Calculated properties

[DFT (r2SCAN)] Ba₂Au₅Zn₃ [Ibam]: net magnetization = 0.00 μB per atom
[DFT (r2SCAN)] PdSnS [P2₁3]: net magnetization = 0.00 μB per atom
[DFT (r2SCAN)] Sr₂P₂S₆ [P2₁/c]: net magnetization = 0.00 μB per atom
[DFT (r2SCAN)] YBi(AsO₄)₂ [I4̄m2]: net magnetization = 0.00 μB per atom
[DFT (r2SCAN)] Ba₃Cr₂S₆ [R3̄c]: net magnetization = 0.00 μB per atom
[DFT (r2SCAN)] SrTaF₇ [P2₁/m]: net magnetization = 0.00 μB per atom
[r2SCAN+rVV10] wurtzite GeC [P6₃mc]: net magnetization = 0.00 μB per atom
[HSE06+D3] AlS [P63/mmc]: net magnetization = 0.00 μB per atom